Ag2AuS4V (I-42m)
functional: MACE-MPA-0 (machine-learned potential)
lowest optical phonon at the zone centre (negative if imaginary): 10.17 cm⁻¹

CeCoSi2 (Cmcm), Al dopant on a Si site (3-fold site), 1 in 16
functional: PET-OMat-S (machine-learned potential)
substitution energy: 0.80 eV

Ag3Al4GaSr2 (P-4m2), neutral interstitial Ga, 30-atom cell, from the pure elements
functional: DFT-LDA
remark: doubtful: it includes the strain energy of another functional's geometry
formation energy: 0.51 eV

Y3Zn2Al7 (R-3m), neutral Zn-on-Al antisite (6-fold site), 48-atom cell, from the pure elements
functional: SOGGA
remark: doubtful: it includes the strain energy of another functional's geometry
formation energy: -0.01 eV

CuPt2 (P3m1), neutral vacancy on the Pt sublattice (site 1 of 4), 36-atom cell
functional: r2SCAN meta-GGA
mean outward shift of the defect site's first shell of neighbours: -0.044 Å
largest shift of a host atom: 0.064 Å

Al2GaN5Sc2 (Imm2), neutral Al antisite on the Sc site (site 1 of 2), 50-atom cell, from the pure elements
functional: r2SCAN+D3(BJ)-ATM
formation energy: 0.31 eV

HfSe8Ta2Zr (C2/m), freestanding sheet, 1 layer
functional: r2SCAN+D3(BJ)
work function: 4.98 eV

AlCaPt (Pbcm)
functional: DFT (PBEsol)
remark: without LO-TO splitting
highest zone-center phonon: 368 cm⁻¹

BaCuLaO4 (I4mm)
functional: DFT (PBEsol)
density of states within about 0.4 eV of the Fermi level: 0.263 states/eV per atom

CuPd2Zr (100) surface (I4/mmm), 5.9 Å film
functional: BEEF-vdW
density of states within about 0.2 eV of the Fermi level: 1.116 states/eV per atom

CoLa2O6Rh (11-20) surface (R-3), 5.6 Å film
functional: r2SCAN meta-GGA
surface energy: 1.19 J/m²

CoO2, freestanding sheet
functional: PBEsol+DMFT
largest lasting moment of a d shell in the paramagnet: 0.687 μB
largest instantaneous moment of a d shell: 1.558 μB

FOV (P41212)
functional: r2SCAN meta-GGA
volume: 10.9 Å³ per atom

Ba2SrTaO6 (C2/m), (010) surface, 9.1 Å film
functional: HISS
computed band gap: 0.00 eV

Au4GeP10 (R3m)
functional: LAK
density of states within about 0.4 eV of the Fermi level: 0.103 states/eV per atom

AsGaInP (Pmm2)
functional: PET-OMAD-S (machine-learned potential)
formation energy: -0.25 eV per atom

MgO6Sc2Sn (P-3m1)
functional: mBEEF
electron effective mass: 0.63 electron masses

C7Nb3TaTi3 (R3m), N dopant on a C site (site 5 of 7), 4.76% N
functional: HSE12s
density of states within about 0.4 eV of the Fermi level: 0.235 states/eV per atom

Ga2MnO4 (I-4), neutral vacancy on the Ga sublattice (site 1 of 2), 35-atom cell, from the pure elements
functional: mBEEF
remark: doubtful: it includes the strain energy of another functional's geometry
formation energy: 5.71 eV

AlCu3Zr2 (Fmmm)
functional: r2SCAN meta-GGA
remark: doubtful
density of states within about 0.4 eV of the Fermi level: 0.570 states/eV per atom

As2FeHf2NiZr2 (Pm)
functional: BEEF-vdW
density of states within about 0.4 eV of the Fermi level: 0.764 states/eV per atom

Al4AsSb3 (I-42m), neutral As interstitial, 32-atom cell, from the pure elements
functional: r2SCAN meta-GGA
formation energy: 2.72 eV

InN3ScY (C2), neutral Sc antisite on the Y site (site 2 of 2), 48-atom cell
functional: DD-r2SCANH
computed widest gap near the Fermi level: 2.728 eV
computed gap between filled and empty levels: 2.728 eV

Mg4SeTe3 (R3m), (11-20) surface, 8.9 Å film
functional: r2SCAN meta-GGA
electron affinity: 3.03 eV

MnAu2Zn (Fm-3m)
functional: DFT (PBEsol)
density of states within about 0.4 eV of the Fermi level: 0.443 states/eV per atom
spin polarisation near the Fermi level: -32.90 %
largest spin moment on one atom: 3.722 μB
magnetocrystalline anisotropy (positive for an easy axis): 0.000 meV/atom
magnetocrystalline anisotropy per volume (positive for an easy axis): 0.000 MJ/m³
orbital moment of the most magnetic element: -0.028 μB

CoZr4 (Ibam)
functional: r2SCAN meta-GGA
formation energy: -0.06 eV per atom

In5Zn2Zr4 (P2/m)
functional: SOGGA11
formation energy: -0.33 eV per atom

Mo2Se6Ti (P3m1)
functional: r2SCAN meta-GGA
density of states within about 0.4 eV of the Fermi level: 0.184 states/eV per atom

ClInK6Te4 (P63mc), Bi dopant on a Te site (4-fold site), 1 in 16
functional: WC
net spin moment of the cell: 1 μB
largest spin moment on one atom: 0.654 μB

LiNbO3-type ZnSnO3 (R3c)
functional: DFT-LDA
hole mass (harmonic mean over directions): 2.142 m_e

Sr3CaHf4Sb8 (R-3m)
functional: PET-OMat-S (machine-learned potential)
volume: 29.7 Å³ per atom

InNaP (P-1)
functional: r2SCAN meta-GGA
shear modulus (Hill average): 17.21 GPa
Young's modulus (Hill average): 44.43 GPa
Poisson's ratio (Hill average): 0.291
longitudinal speed of sound in a polycrystal: 3.966 km/s
transverse speed of sound in a polycrystal: 2.154 km/s
elastic Debye temperature: 244.1 K